GW (G₀W₀@PBE) predicts that N3Cl (Cmc21) has a calculated band gap of 5.9 eV. SCAN gives GaCu2Ti (Fm-3m, no. 225) a density of states within about 0.2 eV of the Fermi level of 0.375 states/eV per atom and a mean Fermi velocity of 5.565 10⁵ m/s. Measurements on GaSe (phase not stated) find a formation enthalpy of -158.99 kJ/mol (298 K). PET-MAD-S 1.6 (machine-learned potential) gives gallium selenide (GaSe) (Fm-3m, no. 225) a formation energy of -0.4 eV per atom. HSE06 hybrid DFT gives ordered Cs0.5K0.5AlPb (P4mm, no. 99) (at the lattice parameters of CsKIn2Pb2) a lowest optical phonon at the zone centre (negative if imaginary) of 33.71 cm⁻¹.